Formula & Symmetry & Case & Theory & Remark & Calculated min. direct gap [eV] \\
\hline
TbInO3 & P63cm & on the r2SCAN structure & DD-r²SCANH & 4f levels left out & 4.74 \\